crystal; theory; remark; log10 of the rate constant for desorption in s⁻¹ at 200 °C; log10 of the rate constant for desorption in s⁻¹ at 300 °C; log10 of the rate constant for desorption in s⁻¹ at 400 °C
SiI3CH3 adsorbed on Mo/Si-terminated tetragonal MoSi2(110); detailed balance with unit sticking on optB88-vdW//rev-vdW-DF2; the same calculation in rev-vdW-DF2 missed its lab check on binding energies; -12.8; -7.5; -3.8
BH2N(CH3)2 on Mo(111); detailed balance with unit sticking on r2SCAN+rVV10//rev-vdW-DF2; the same calculation in rev-vdW-DF2 missed its lab check on binding energies; -6.1; -1.9; 0.9
NH3 on Ru(0001); detailed balance with unit sticking on optB88-vdW//rev-vdW-DF2; the same calculation in rev-vdW-DF2 missed its lab check on binding energies; 3.9; 5.8; 7.2
SiO on Al/Sc-terminated Al3Sc(111); detailed balance with unit sticking on r2SCAN+rVV10//rev-vdW-DF2; the same calculation in rev-vdW-DF2 missed its lab check on binding energies; -14.8; -9.5; -5.7
CH3 adsorbed on Ir(111); detailed balance with unit sticking on rev-vdW-DF2; this method missed its lab check on binding energies; -6.7; -2.8; -0.1
CH2CCH2 adsorbed on the Al-terminated RuAl(100) surface; detailed balance with unit sticking on optB88-vdW//rev-vdW-DF2; the same calculation in rev-vdW-DF2 missed its lab check on binding energies; -1.4; 1.9; 4.1
SiClF3 adsorbed on the Si-terminated NbSi2(10-12) surface; detailed balance with unit sticking on optB88-vdW//rev-vdW-DF2; the same calculation in rev-vdW-DF2 missed its lab check on binding energies; 12.4; 12.8; 13.1
CH3NH2 on Al/Co-terminated CoAl(110); detailed balance with unit sticking on optB88-vdW//rev-vdW-DF2; the same calculation in rev-vdW-DF2 missed its lab check on binding energies; 6.1; 7.9; 9.2
SiCl3OCH(CH3)2 adsorbed on C49 TiSi2(021) with Si termination (a < c < b setting); detailed balance with unit sticking on optB88-vdW//rev-vdW-DF2; the same calculation in rev-vdW-DF2 missed its lab check on binding energies; 10.2; 11.3; 12.1
CO2 on the Al-terminated (001) surface of θ-phase CuAl2; detailed balance with unit sticking on rev-vdW-DF2; this method missed its lab check on binding energies; 1.6; 4.2; 6.0
TaI3 adsorbed on the Si-terminated TaSi2(10-12) surface; detailed balance with unit sticking on rev-vdW-DF2; "this method missed its lab check on binding energies; the surface itself rearranges"; -34.9; -25.5; -19.0
CH3CH(CH3)CH3 on the Ru/Si-terminated CsCl-type RuSi(110) surface; detailed balance with unit sticking on r2SCAN+rVV10//rev-vdW-DF2; the same calculation in rev-vdW-DF2 missed its lab check on binding energies; 9.9; 10.8; 11.4
SiF2I2 on Ni/Si-terminated NiSi(111); detailed balance with unit sticking on rev-vdW-DF2; this method missed its lab check on binding energies; 11.6; 12.4; 13.0
CH4 adsorbate on γ-phase TiAl(110) with Al termination; detailed balance with unit sticking on optB88-vdW//rev-vdW-DF2; the same calculation in rev-vdW-DF2 missed its lab check on binding energies; 11.2; 11.3; 11.3
Al(CH3)2F on Rh(111); detailed balance with unit sticking on optB88-vdW//rev-vdW-DF2; "the same calculation in rev-vdW-DF2 missed its lab check on binding energies; some starts fell apart, so it may be short-lived"; -1.8; 1.5; 3.8
BH3 on Cu(111); detailed balance with unit sticking on r2SCAN+rVV10//rev-vdW-DF2; the same calculation in rev-vdW-DF2 missed its lab check on binding energies; -2.4; 0.8; 3.1
Si2H6 adsorbed on Si-terminated IrSi(011) (axes b < a < c); detailed balance with unit sticking on optB88-vdW//rev-vdW-DF2; "the same calculation in rev-vdW-DF2 missed its lab check on binding energies; some starts fell apart, so it may be short-lived"; 10.9; 11.6; 12.1
SiH3CH2CHCH2 adsorbed on the Si-terminated NiSi2(111) surface; detailed balance with unit sticking on optB88-vdW//rev-vdW-DF2; the same calculation in rev-vdW-DF2 missed its lab check on binding energies; 7.0; 9.0; 10.3
HCHO adsorbate on the Si termination of HfSi(210) (axis convention b < c < a); detailed balance with unit sticking on r2SCAN+rVV10//rev-vdW-DF2; the same calculation in rev-vdW-DF2 missed its lab check on binding energies; -4.3; -0.6; 2.0
cyclo[C(CH2CH3)(SiI3)CHCHCHCH] adsorbed on δ-phase Ni2Si(100) with Ni termination (axes b < a < c); detailed balance with unit sticking on rev-vdW-DF2; this method missed its lab check on binding energies; -1.4; 2.3; 4.9
single-atom Cl adsorbate on the mixed Al+Ni termination of NiAl(110); detailed balance with unit sticking on RPBE//rev-vdW-DF2; the same calculation in rev-vdW-DF2 missed its lab check on binding energies; -15.1; -10.0; -6.4
HCl on W(110); detailed balance with unit sticking on rev-vdW-DF2; this method missed its lab check on binding energies; 10.9; 11.4; 11.7
MoF6 adsorbed on the Si-terminated Mo3Si(110) surface; detailed balance with unit sticking on r2SCAN+rVV10//rev-vdW-DF2; the same calculation in rev-vdW-DF2 missed its lab check on binding energies; -11.7; -7.0; -3.8
CH3CHCHC(CH3)O on Co/Si-terminated CoSi2(110); detailed balance with unit sticking on r2SCAN+rVV10//rev-vdW-DF2; the same calculation in rev-vdW-DF2 missed its lab check on binding energies; -5.6; -1.2; 1.8